First-principles data

## tetragonal SrTiO₃(001) exposing a bare TiO₂ surface plane, etch step *Ti + *OH + HCl(g) → *Ti-Cl + H2O(g) (HCl turning OH into H2O, with its Cl going to Ti; once the site has reacted with 1 HCl), periodic surface cell, 1.21 nm² in area
r²SCAN+rVV10 results
r‡(O-Ti), longer of two cleaved bonds: 2.22 Å
minimum possible magnitude of the TS imaginary frequency: 225 cm^-1